First-principles data

formula, space group, functional, theoretical bandgap [eV]
Fe5Pt2Ni3, P2/m, DFT (PBE), 0.00